Computed values

Task: estimate the r2SCAN result for Mg at the Σ9 (114)[1-10] symmetric tilt grain boundary in bcc Mo (substituting for Mo, 4.75 solute atoms per nm²).
Answer: d_min(Mg-Mo) 2.76 Å, Bader-analysis charge state of the magnesium solute (negative = electrons gained) 1.58 e and normal expansion relative to the clean grain boundary 0.12 Å